Formula & Symmetry & System & Functional & Remark & Result \\
\hline
rhombohedral Pb₄SnS₄Te(112̄0) slab & R3m & 6.3 Å thin film & r²SCAN & - & ionisation energy 4.6 eV \\
orthorhombic iron monoboride (FeB) & Cmcm & (100) slab, 7.1 Å thin film & r²SCAN & - & DOS within ~0.2 eV of E_F 0.470 states/eV per atom; near-E_F spin polarization -39.71 %; max. atomic spin moment m_s 2.374 μB \\
RhCo₃Pt & - & film, in (112̄0) orientation,, thickness of about 8 Å, with substitution of the outermost Rh by Ni & HISS & - & DOS within ~0.2 eV of E_F 0.216 states/eV per atom; near-E_F spin polarization 13.94 %; max. atomic spin moment m_s 2.352 μB \\
tetragonal AgGa₆Sn & P4/mmm & Au_Ag center, substitution level 1/4 & vdW-DF-cx & doubtful: it includes the strain energy of another functional's geometry & energy of substitution -0.3 eV \\
tetragonal YbAg₂Si₂ & I4/mmm & - & GGA-PBEsol & - & DOS within ~0.2 eV of E_F 1.321 states/eV per atom \\
tetragonal Na₂PdH₄(101) slab & I4/mmm & 12.3 Å thin film & MACE-MPA-0 (machine-learned potential) & - & surface energy per unit area 0.3 J/m² \\
trigonal LaZrNi₂Ge₂ & P3̄m1 & Ni_La× center, periodic cell with 24 atoms & HSE & - & DOS within ~0.4 eV of E_F 0.329 states/eV per atom \\
MgCr5Se8 & I-4m2 & Cl substituting for Se (next to 4 Cr), 1 in 16 & MVS & - & DOS within ~0.4 eV of E_F 0.271 states/eV per atom; near-E_F spin polarization 99.99 %; net spin magnetization integrated over the cell 33 μB; max. atomic spin moment m_s 3.918 μB \\
SrCaTi2F12 & R-3m & - & r²SCAN & doubtful & hole eff. mass (directional harmonic avg.) 3.119 m0 \\
tetragonal Ti₂MoGe₂(100) slab & P4/mbm & 13.2 Å thin film & LDA & doubtful: it includes the strain energy of another functional's geometry & surface energy per unit area 2.6 J/m² \\
tetragonal Sc₂FeAg & P4/mmm & Agᵢ× center, periodic cell with 32 atoms & OFR2 & - & DOS within ~0.4 eV of E_F 0.517 states/eV per atom \\
rhombohedral MgLaSc₂Pd₄ & R3̄m & - & HSE03 & - & DOS within ~0.2 eV of E_F 0.605 states/eV per atom \\
TaW2Mo & F-43m & (110) surface, 6.7 Å film & HISS+SOC & - & calculated energy band gap 0.0 eV \\
GeTiTe₃ & - & free-standing 2D crystal & GGA-PBEsol & - & DOS within ~0.4 eV of E_F 0.641 states/eV per atom \\
La2Ru4AlIn3B2 & I4mm & - & OFR2 & - & DOS within ~0.4 eV of E_F 0.410 states/eV per atom \\
rhombohedral YGa₃ & R3̄m & - & PET-OMAD-S (machine-learned potential) & - & cell volume per atom 19 Å³ per atom \\